| Formula | Symmetry | Method | Remark | Undoped conductivity over relaxation time (a, 300 K) [×10¹⁸ per Ω m s] | Undoped conductivity over relaxation time (a, 600 K) [×10¹⁸ per Ω m s] | Undoped conductivity over relaxation time (a, 900 K) [×10¹⁸ per Ω m s] | Undoped conductivity over relaxation time (c, 300 K) [×10¹⁸ per Ω m s] | Undoped conductivity over relaxation time (c, 600 K) [×10¹⁸ per Ω m s] | Undoped conductivity over relaxation time (c, 900 K) [×10¹⁸ per Ω m s] |
|---|---|---|---|---|---|---|---|---|---|
| CaMgGe | P-62m | r2SCAN + spin-orbit coupling | The undoped crystal's own electrons and holes change the coefficient by 10 μV/K or more up to 10¹⁸ per cm³ at 300 K, up to 10¹⁹ at 600 K and up to 10²⁰ at 900 K, and the second set's often at heavier doping and lower temperature too. Those values, of which some even have their sign reversed, hang on the gap, and on giving electrons and holes the same relaxation time. r2SCAN usually makes a gap too narrow. HSE06 gives these bands a gap of 0.24 eV | 0.10 | 0.46 | 1.2 | 0.28 | 1.7 | 4.6 |